We ran PET-OMat-S (machine-learned potential) on a Si substitutional on In in Sc₃In₂N₅ in #166 (1 of 6 replaced) and found that its substitution energy is -0.50 eV.
When W₂MoGe₂Si₄ in #8 is calculated with GGA-PBE, the density of states within about 0.4 eV of the Fermi level is 0.178 states/eV per atom.